Computed values

Crystal; Symmetry; Case; Functional; Remark; Result
HfO2/SiO2 gate stack on Si(001); -; mean line of the regular O atoms inside the amorphous HfO2 in a stack; r2SCAN ΔSCF on HSE06 geometries; "one small model of the interface; includes this model's interface dipole"; core-level O 1s binding-energy shift (relative to the mean line inside the amorphous SiO2 on the channel's upper face) -1.40 eV
h-AlN (layers fixed flat) with 25% Y on the cation sublattice in fully substituted c-axis columns; -; stress-free, Al36Y12N48 cell; LDA; not checked against measurements; "lattice constant a 3.416 Å; lattice constant c 4.486 Å"
N(CH3)2 adsorbed on the Ni/Si-terminated NiSi(111) surface; -; -; rev-vdW-DF2; -; "net Bader charge on the adsorbate -0.72 e; work function change on adsorption (one adsorbate per 1.16 nm²) -0.46 eV; highest harmonic wavenumber of the adsorbate 3005 cm-1"
non-crystalline In–Ga–Zn oxide with [In]:[Ga]:[Zn] = 2:2:1; -; "H atom (of a hydroxyl; nearest O at 0.977 and 2.03 Å; its O has Zn at 2.09 Å (which has 4 O), In at 2.16 Å (6 O), Zn at 2.18 Å (6 O)) at interstitial H (charge +1; as a hydroxyl; nearest metals Zn at 2.4 Å, Zn at 2.6 Å, In at 2.7 Å, In at 2.7 Å and In at 2.8 Å)"; r²SCAN; "such values missed their lab check, which had only other elements; a learned potential made the glass"; "quadrupole coupling C_Q of ²H 0.261 MHz; field-gradient asymmetry η 0.04"
SrTiO3 in the perovskite structure with 1 Mg and 2 La substituting for Ti and Sr, respectively, per 4 f.u.; -; lowest arrangement found, stress-free, space group P1, pseudocubic axes a ≤ b ≤ c; PBEsol on r2SCAN+rVV10 geometries; this method missed its lab check; "optical permittivity along a 5.58; optical permittivity along b 5.51; optical permittivity along c 5.67"
Al2Ti; Cmmm; Ti–vacancy pair on the Al sublattice, with the a axis shorter than b; RPBE; "the same calculation in r2SCAN missed its lab check on diffusion in compounds; uses lower magnetic states in which it wasn't relaxed"; "migration barrier (along c) 1.29 eV; activation energy of diffusion, formation plus migration (along c, stoichiometric crystal at 300 °C) 3.79 eV"
gas-phase reaction CH3C(CH3)NC(CH3)O → CH3C(CH3)N + CH3CO; -; -; a collision-limit estimate on ωB97M(2)//PBE0-D3(BJ) with Lindemann falloff; not checked against measurements; log10 of an upper bound on the rate constant in s⁻¹ (300 °C, in 100 Pa of N2) -10.0
Si(110) covered by a monolayer of hydrogen (one atom bound to each uppermost Si); -; reaction Si-H* + PH3 → Si-PH2* + H2, 1.25 nm² cell, gas at 10 Pa; transition-state theory on optB88-vdW//r2SCAN+rVV10; "r2SCAN+rVV10 missed its lab check on sticking probabilities; with estimated vibrations"; "Arrhenius activation energy of the reaction from the adsorbed state (250 °C) 2.06 eV; log10 of the rate constant of the reaction from the adsorbed state in s⁻¹ (250 °C) -8.9; log10 of the reverse rate constant in s⁻¹ (250 °C) -7.1; log10 of the reaction probability per collision (250 °C) -21.4"
free-standing Hf0.5Zr0.5O2 slab (parent phase: polar orthorhombic Pca21, orientation: (001), cation layers: 6); -; polar axis c, Hf and Zr in alternate planes, with 2 NH3 taken up on each face per 26 Å² cell, faces named by its polarization as cut; HSE06 on r2SCAN+rVV10 geometries; "not checked against measurements; the film left that phase as it relaxed, and what it became depends on the search; sensitive to the arrangement of H"; vacuum level at the polarization's positive face minus that at its negative face -1.21 eV
w-AlN; -; Pt-for-Al substitution, charge -3, Pt relaxed off the site, no free-carrier scattering, 1e20 defects/cm³, averaged over directions; r2SCAN + T-matrix and Boltzmann transport; "this method missed its lab check on dopants that give free carriers; the defect's scattering is probably a little low"; lattice thermal conductivity at 300 K (with only the defect's force-constant change) 127 W/(m K)
CCHC(CHC)CHC adsorbed on Co(0001); -; -; rev-vdW-DF2; -; "net Bader charge on the adsorbate -1.63 e; work function change on adsorption (one adsorbate per 0.85 nm²) -0.54 eV; highest harmonic wavenumber of the adsorbate 3037 cm-1"
an isolated pair of neutral La and Os atoms; -; lowest electronic state found, spin-unrestricted; scalar-relativistic r2SCAN; -; "net number of unpaired spins (0.4 Å apart) 1; net number of unpaired spins (0.45 Å apart) 3; net number of unpaired spins (0.5 Å apart) 3; net number of unpaired spins (0.6 Å apart) 3; net number of unpaired spins (0.7 Å apart) 3; net number of unpaired spins (0.8 Å apart) 3"
Σ25 (430)[001] symmetric tilt grain boundary in rock-salt ZrN; -; -; r²SCAN; "not checked against measurements; may depend on the cell's size"; work of separation 2.72 J/m²
*SiBr2Cl2 → *SiBrCl2 + *Br on t-MoSi2(112) (tetragonal phase, Si-terminated); -; -; harmonic transition-state theory on optB88-vdW//rev-vdW-DF2; the same calculation in rev-vdW-DF2 missed its lab check on barriers; "log10 of the forward rate constant in s⁻¹ (200 °C) 8.2; log10 of the forward rate constant in s⁻¹ (300 °C) 9.0; log10 of the forward rate constant in s⁻¹ (400 °C) 9.5; log10 of the backward rate constant in s⁻¹ (300 °C, per site at unit coverages) -5.0; log10 of the reaction probability per collision from the gas (300 °C) -3.1"
methylated silica glass (SiCOH) with three Si atoms per methyl group (simulation cell Si30C10O55H30); -; reaction Si-CH3 + H2 → Si-H + CH4 of one molecule with one Si-CH3 bond, at one 1.83 Å bond picked as typical, with the attacked Si bonded to 3 O and 1 C, and the leaving C to 3 H and 1 Si at angles of 110°, 111° and 112° to the bond; rev-vdW-DF2 on r2SCAN+rVV10 geometries; "the same calculation in r2SCAN+rVV10 missed its lab check on reaction energies; the glass is a bond-switching model"; reaction energy (from the free gas and the empty glass, with the by-product removed to the gas, negative if favourable) -0.02 eV
amorphous In-Ga-Zn oxide (In:Ga:Zn = 4:2:3); -; O atom (bonded to 2 In and 1 Ga at 1.88 to 2.17 Å), defect-free, quenched sample 4; r²SCAN; "such values missed their lab check; a learned potential made the glass"; "quadrupole coupling C_Q of ¹⁷O 4.06 MHz; field-gradient asymmetry η 0.41"
YMgAg; P-62m; r2SCAN structure; r2SCAN + Boltzmann transport with a constant mean free path; "this method missed its lab check; so anisotropic that a polycrystal's value can lie far from the mean"; "ordinary weak-field Hall coefficient at 295 K (negative if electron-like) (field along a) 1.47 ×10⁻¹⁰ m³/C; ordinary weak-field Hall coefficient at 295 K (negative if electron-like) (field along c) 5.60 ×10⁻¹⁰ m³/C; ordinary weak-field Hall coefficient at 295 K (negative if electron-like) (averaged over directions) 2.85 ×10⁻¹⁰ m³/C"
O_i near the a-HfO2/a-InGaZn4O7 interface; -; 1.2 Å into the amorphous HfO2 from interface 1, bonded to 2 O at charge +2, bonded to 2 Hf + 1 Zn at charge -2; HSE06; "one site in one model; the defect moves or rebonds away from this site"; "net spin moment (charge state -1) 1 μB; length of the O atom's shortest bond, to Hf (charge state -1) 1.984 Å; intrinsic atomic orbital (IAO) charge of the O atom (charge state -1) -0.87 e; largest Hirshfeld spin of one atom, on O (charge state -1) 0.56 μB"
gaseous Ni(CO)3(SMe2); -; -; PBE0-D3(BJ); -; "Ni-C distance (centre to ligand) 1.782 Å; Ni-S distance (centre to ligand) 2.280 Å; intrinsic atomic orbital charge on the central Ni 0.58 e; Bader charge on the central Ni 0.44 e"
vacancy-compensated Y-doped Pca2₁ ZrO2, Y on 6.25% of cation sites and vacancies on 1.56% of O sites; -; (111) film at 0% biaxial strain, one quasi-random Zr30Y2O63 cell, single domain, axis 1 the long one and 3 along the polarization as counted from fluorite; r2SCAN+rVV10; -; "clamped-ion piezoelectric constant e33 0.61 C/m²; internal-strain part of the piezoelectric constant e33 -2.05 C/m²; clamped-ion elastic constant C33 416 GPa"
non-crystalline In–Ga–Zn oxide with [In]:[Ga]:[Zn] = 3:2:1; -; Ga atom (bonded to 4 O at 1.78 to 1.90 Å), defect-free, quenched sample 2; r²SCAN; "such values missed their lab check; a learned potential made the glass"; "quadrupole coupling C_Q of ⁷¹Ga -22.4 MHz; field-gradient asymmetry η 0.25"
HBr on amorphous SiO2 with 4.1 OH/nm²; -; coverage 0.69 per nm², intact; r2SCAN+rVV10; "one small patch, and a learned potential made the glass; the surface is metastable, as it has a lower form"; "shortest hydrogen bond (Br-H···O, from the adsorbate's H to the acceptor) 1.60 Å; largest change in Br-H bond length on adsorption 0.076 Å"
gaseous CHF2OCH3; -; name: difluoromethyl methyl ether; ωB97M-V//ωB97X-D3(BJ); -; change in the cation's energy on relaxing from the neutral's geometry -0.65 eV
+2 charge state of the peroxide created when holes self-trap in amorphous 1:1:2 In-Ga-Zn oxide; -; on atoms within a few Å of an O site at the top of the valence band, originally bonded to Ga at 1.82 Å, Zn at 1.90 Å, Zn at 2.03 Å, Zn at 2.22 Å, Fermi level at the conduction band minimum, against the perfect film; HSE06; "a learned potential made the glass; not checked against measurements, and a related check on crystals missed; one site in one model"; formation energy (charge +2) 3.59 eV
the aqueous cleavage of the Si-O bond of Si(OSiH3)F2-OSiH3 (a cluster model of SiO2) by H2SO4; -; 3 further explicit waters, etchant at 1 mol/L, its parts already together, associative path; ωB97M-V/SMD//B3LYP-D4; this method missed its lab check; "electronic energy of the reactant complex relative to the separated reactants -31.0 kJ/mol; electronic energy of the first transition state relative to the separated reactants (Si-O forms) -14.2 kJ/mol; electronic energy of the first intermediate relative to the separated reactants (adduct) -18.6 kJ/mol; electronic energy of the second transition state relative to the separated reactants (H transfer) 4.4 kJ/mol; electronic energy of the second intermediate relative to the separated reactants (adduct) -3.4 kJ/mol; electronic energy of the third transition state relative to the separated reactants (Si-O breaks and H transfer) 0.8 kJ/mol"
Al3V; I4/mmm; vanadium vacancy, D022 structure; r2SCAN + dilute-defect thermodynamics with r2SCAN vibrations; "this method missed its lab check on diffusion in compounds; uses lower magnetic states in which it wasn't relaxed"; "log10 of the equilibrium concentration per lattice site at 400 °C (stoichiometric crystal) -9.7; log10 of the equilibrium concentration per lattice site at 400 °C (0.2 at.% excess Al) -2.6; log10 of the equilibrium concentration per lattice site at 400 °C (0.2 at.% excess V) -15.0"
aqueous oxidation of the Si-Si bond of Si(SiH3)(NH2)(OH)-SiH3 (a cluster model of silicon with nitrogen) by H2O2; -; 3 further explicit waters, etchant at 1 mol/L, multistep oxidation; LC-ωPBE-D3(BJ)/SMD//B3LYP-D4; this method missed its lab check; "Gibbs energy barrier at 25 °C (largest rise from the reactants or any minimum reached first) 78.8 kJ/mol; log10 of the Eyring rate per bond in s⁻¹ (25 °C, 1 mol/L of etchant) -1.0"
Mg solute at the Σ3 (111)[1-10] STGB in fcc Al; -; one solute atom per 0.83 nm²; r²SCAN; only its sign was checked against measurements; "Rice-Wang change in the work of separation per solute atom (negative if embrittling) (solute at its most stable site on either fracture surface) -0.27 eV; change in the work of separation per area (solute at its most stable site on either fracture surface) -0.05 J/m²"
cleavage of the Hf–O bond by the oxygen atom of NH2OH in a Hf(OH)3-OHf(OH)3 cluster representing HfO2 in water; -; 3 further explicit waters, etchant at 1 mol/L, a path on which the metal first binds the new group; PBE0-D3(BJ)/SMD//B3LYP-D4; "this method missed its lab check; includes the metal's uptake of water; the metal may hold too few waters; forms with a further bridge, which can be much lower, were left out"; "Gibbs energy of the reactant complex relative to the separated reactants (25 °C) -70.8 kJ/mol; Gibbs energy of the first transition state relative to the separated reactants (Hf-O forms and H transfer, 25 °C) -27.7 kJ/mol; Gibbs energy of the first intermediate relative to the separated reactants (with the bond whole and a new group other than water on the metal, 25 °C) -65.7 kJ/mol; Gibbs energy of the second transition state relative to the separated reactants (H transfer, 25 °C) -54.3 kJ/mol; Gibbs energy of the second intermediate relative to the separated reactants (with the bond whole and a new group other than water on the metal, 25 °C) -69.2 kJ/mol; Gibbs energy of the third transition state relative to the separated reactants (Hf-O breaks, 25 °C) -26.0 kJ/mol"
polar o-phase of ZrO2 (Pca2₁); -; (011) film at -2% biaxial strain, single domain, axis 1 the long one and 3 along the polarization as counted from fluorite; r²SCAN; not checked against measurements; piezoelectric constant d33,f of a clamped film (along its normal) -1.02 pm/V
the reaction Al(CH3)3F* → Al(CH3)2F* + CH3* on Mo(321); -; -; rev-vdW-DF2; "this method puts whole depositions too far uphill; a bond is so stretched that an adsorbate may be little more than its pieces"; reaction energy (each species adsorbed separately) -1.26 eV
the gas-phase ligand exchange PtCl2(CO)2 + Al(CH3)3 → Pt(CH3)Cl(CO)2 + Al(CH3)2Cl; -; -; ωB97X-D3(BJ); -; "activation entropy at 298 K and 1 bar (from separated reactants, singlet path) -186.8 J/(mol K); zero-point contribution to the activation enthalpy (from separated reactants, singlet path) 6.2 kJ/mol"